At the DFT-r2SCAN level, the recoil ejection of F from the surface of F-modified TiN(100) (N → 3 F, 8.4 per nm²), initially bare (outermost F atom with 1 F-Ti bond to the surface, recoil along the outward surface normal, 0.71 nm² cell, 0 K) (remark: not checked against measurements) shows an E_removal (neutral F to infinite separation, unrelaxed) of 6.29 eV.
According to r2SCAN+rVV10 with HSE06 band edges, an Ar interstitial in stibnite diantimony trisulfide (Pnma) (growth conditions chosen to minimise the dopant's formation energy, Ar chemical potential 0 eV referenced to the element) (remark: a lower state may be missing; the guest may have taken a host atom's site; not converged with the cell's size; not checked against measurements) has a formation energy at the VBM for charge state +2 of 0.34 eV.
At the rev-vdW-DF2//r2SCAN+rVV10 level, the etch step (*Si)2(*SiCl)Si• + PF5(g) → (*Si)2(*SiCl)SiF + PF4(g) (the dangling bond taking F from PF5) on Si(100)-(2×1):Cl with one Cl per dimer atom (supercell cross-section 1.18 nm²) (remark: not checked against measurements) shows a pre-reaction adsorption energy (negative = favorable) of -0.21 eV, an E_rxn (non-interacting products minus non-interacting reactants) of -0.32 eV, a reaction energy ΔEr (free reactants to adsorbed products, desorption excluded) of -0.55 eV and a desorption energy of the gas-phase product of 0.24 eV.
At the r2SCAN+rVV10 level, the reaction Si-H + CH3OH → Si-OCH3 + H2 of one molecule with one Si-H bond in hydrogenated amorphous silicon, with 10% H (modelled as H12Si108) (at one 1.5 Å bond picked as typical, with the attacked Si bonded to H at 1.50, Si at 2.38, Si at 2.39 and Si at 2.41 Å, and the leaving H to 1 Si) (remark: barely checked against measurements; a learned potential made the glass; some cells of the glass have a lower form; probably about 0.2 eV too low, to judge by coupled cluster on molecules) shows an ETS (vs. free gas + empty glass) of 2.30 eV.
According to HSE06 on r2SCAN geometries, an O atom (bonded to 2 In and 2 Zn; 3.45 Å from the defect) at an O vacancy holding one H (charge +1; as H on metal; the missing O was bonded to 1 In and 3 Zn; nearest metals In at 1.8 Å, Zn at 2.1 Å, Zn at 2.3 Å, Zn at 3.1 Å and Zn at 3.3 Å) in amorphous oxide of In and Zn in the atomic ratio 1:1 (remark: such values missed their lab check; a learned potential made the glass; includes a lasting rearrangement of the glass) has a ¹⁷O quadrupolar coupling constant C_Q of 2.78 MHz.
At the optB88-vdW//rev-vdW-DF2 level, the dissociation of adsorbed HCOOH to adsorbed HCO and OH on the Mo(110) surface with N(CH3)2 preadsorbed at a coverage of 4.5 nm⁻² (cell cross-section 1.12 nm^2) (remark: the same calculation in rev-vdW-DF2 missed its lab check on clean surfaces' barriers; the layer rearranges into a higher form than its reference, and a lower one may exist) shows a forward activation barrier from the adsorbed reactant of 0.49 eV, an Ea,rev (from separately adsorbed products) of 1.77 eV and a change in apparent activation energy relative to the clean surface, both measured from the gas phase of 0.91 eV.
According to r2SCAN+rVV10, polar orthorhombic (Pca21) HfO2 with Gd on 6.25% of the cation sites and compensating vacancies on 1.56% of the O sites ((001) film at +1% biaxial strain, one quasi-random Hf30Gd2O63 cell, uniform polarization reversal with the polar and spacer layers swapping roles) (remark: this method missed its lab check; real films switch at far lower fields) has a theoretical intrinsic coercivity from the steepest slope of the polarization-reversal path, forward of 15.6 MV/cm and a theoretical intrinsic coercivity from the steepest slope of the polarization-reversal path, backward of 16.2 MV/cm.
According to r2SCAN ΔSCF on HSE06 geometries, a Si atom (bonded to 3 O at 1.58 to 1.69 Å and 1 Si at 2.39 Å; 1.4 Å from the defect's centre; 2.0 Å into the amorphous SiO2 from the interface) at an O vacancy (charge 0; 3.2 Å into the amorphous SiO2 from the interface) in a stack of all-amorphous SiO2-on-InGaZnO4 stack (remark: atoms' shifts narrowly missed their lab check; one small model of the interface; the frozen core made Si's shifts 12% too large in test molecules) has a defect-induced shift in the Si 2p binding energy of the same atom of -0.63 eV.
According to HSE06 ΔSCF on r2SCAN+rVV10 geometries, a C atom (in C4H12N2Sb; bonded to 3 H and N; one of 4 alike) of the adsorbed product of the step O-H* + Sb(NMe2)3 → O-Sb(NMe2)2* + HNMe2 on α-cristobalite SiO2(101) with 4.9 single silanols per nm² (coverage 0.61 per nm²) (remark: not checked against measurements; the product may have lower forms; less sure, as electrons probably drifted into a level that the hole pulls down) has a core-level C 1s binding-energy shift (relative to C bonded to 3 H and N in gaseous Sb(NMe2)3) of 0.14 eV.
According to PBEsol ΔSCF on r2SCAN geometries, an added N atom (bonded to 1 Ti at 1.78 Å and 2 Zr at 2.09 to 2.15 Å; 2.0 Å into the amorphous ZrO2 from the electrode's outer plane) at N on O's site (2.0 Å into the amorphous ZrO2 from the electrode's outer plane) in a stack of TiN(001)–amorphous ZrO2–TiN(001) junction with O added at an areal density of 5.2 nm⁻² (remark: atoms' shifts narrowly missed their lab check; one small model of the interface) has a Fermi-level-referenced N 1s binding energy (calibrated with one measured line) of 395.65 eV, a N 1s CLS vs. the average BE in the defect-free electrode interior of -1.84 eV, a nitrogen 1s chemical shift excluding final-state screening, referred to the average photoemission line inside the electrode when the defect is not present of -2.04 eV and a final-state contribution to the N 1s core-level shift relative to the mean line inside the electrode without the defect of 0.20 eV.
At the DFT-r2SCAN level, In interstitial near the amorphous Al2O3/amorphous InGaZn4O7 interface (amorphous InGaZn4O7 layer, 0.7 Å away from interface 2, bonded to 5 oxygen atom(s) when the charge is +3 and 5 when it is +1) (remark: one site in one model; one charge is only metastable; the glass itself may hold the carrier; includes a wider rearrangement of the stack; the defect moves or rebonds away from this site; the same calculation in HSE06 missed its lab check) shows a thermodynamic charge-state transition energy (+2/+1) measured from the valence band top of amorphous InGaZn4O7 of -0.41 eV.
At the harmonic transition-state theory on RPBE//rev-vdW-DF2 level, the reaction MoH2Cp2* → MoH2(Cp)* + (Cp)* on Si-terminated tetragonal MoSi2(112) precovered with 6.1 Cl per nm² (cell cross-section 1.65 nm^2) (remark: the surface itself rearranges; includes a transfer of charge that depends on the cell, and is probably overstated; the layer rearranges into a higher form than its reference, and a lower one may exist; the search may have missed a lower arrangement of the layer; may include a further rebuilding of the surface; DFT didn't follow the whole path; may be too fast, as any rise to the separated fragments isn't counted) shows a base-10 logarithm of the forward reaction rate constant in s⁻¹ at 200 °C of -35.6, a base-10 logarithm of the forward reaction rate constant in s⁻¹ at 300 °C of -27.2 and a base-10 logarithm of the forward reaction rate constant in s⁻¹ at 400 °C of -21.2.
According to LAK on r2SCAN geometries, an O atom (bonded to 2 In and 1 Ga; 3.39 Å from the defect) at an O vacancy (charge +2; the missing O was bonded to 2 In and 2 Ga; nearest metals Ga at 2.3 Å, In at 2.3 Å, Ga at 2.4 Å, In at 2.6 Å and Ga at 3.4 Å) in amorphous oxide of In and Ga in the atomic ratio 3:1 (remark: such values missed their lab check; a learned potential made the glass; includes a lasting rearrangement of the glass) has a ¹⁷O quadrupolar coupling constant C_Q of 5.81 MHz.
At the DFT-HSE06 level, S replacing C neighboring vanadium replacing Si in 4H-carborundum (4H polytype, charge +2, spin 1/2, on the quasi-cubic site of C and the quasi-cubic site of Si, about Cs symmetry, nucleus: Si with 4 C at 1.87 to 1.90 Å, 3.19 Å from the atom with the most spin, mean of 2 alike) (remark: the isotropic part lacks core polarization) shows an isotropic hyperfine constant a(²⁹Si) of -7.68 MHz and a silicon-29 dipolar hyperfine coupling constant (A∥ − A_iso)/2 of -0.61 MHz.
According to r2SCAN-D4//ωB97X-D3(BJ), the gas-phase dipolar dissociation e⁻ + W(CO)5(thf) → W(CO)5⁻ + THF⁺ + e⁻ (thf: tetrahydrofuran) (remark: not checked against measurements) has a thermochemical threshold at 0 K of 7.84 eV.
At the r2SCAN ΔSCF on r2SCAN+rVV10 geometries level, a C atom (bonded to 3 H and N; C-N 1.45 Å; one of 6 alike) of intact adsorbed Hf(NMe2)4 on Si0.5Ge0.5(100)-(2×1), with one Cl on each dimer atom (coverage 0.82 per nm²) (remark: its lab check passed, but had no case like this; one random arrangement of the alloy; at best metastable, as a reacted form is lower) shows a C 1s binding energy (referenced to the vacuum level of the adsorbate-free surface, calibrated to one measured line) of 291.03 eV.